Calculations on Mn substituting for Ge in beta-MoGe2 (I4/mmm) (10% Mn) with DFT-PBEsol yield a density of states within about 0.4 eV of the Fermi level of 0.364 states/eV per atom, a spin polarisation near the Fermi level of 24.55 %, a net spin moment of the cell of 3.295 μB and a largest spin moment on one atom of 3.281 μB.
With MS1, we obtain for a sheet of GaBNP (C2/m) (5 layers) an ionization potential of 5.50 eV.
Calculations on V2Mo3 (R-3m) with DFT-r2SCAN yield a formation energy of -0.14 eV per atom.
With DFT-HSE06, we obtain for CaCuPtO4 (Imma) a calculated widest gap near the Fermi level of 2.842 eV, a calculated gap between filled and empty levels of 2.842 eV and a largest spin moment on one atom of 0.708 μB.